Simulation summary

compound  space group  method  result
tetragonal CuMg₂F₆  P4₂/mnm, No. 136  r2SCAN+U  quadrupole coupling size (Mg) 5.46 MHz; highest NQR line (Mg) 1.49 MHz
BaCu2Al3  Cmcm  DFT-r2SCAN  volume 19.1 Å³/atom
tetragonal La₂CoSb₄  P4̄m2, No. 115  r2SCAN+rVV10  volume 27.6 Å³/atom
trigonal BiPdTeO₆  P3̄1c, No. 163  DFT-r2SCAN  electrons per atom (filled shells, Bi 6s) 1.8; band centre from the valence band top (filled shells, Bi 6s) -9.33 eV; electrons per atom (filled shells, Bi 6p) 1.2; band centre from the valence band top (filled shells, Bi 6p) -5.39 eV; electrons per atom (filled shells, Pd 4d) 8.2; band centre from the valence band top (filled shells, Pd 4d) -3.63 eV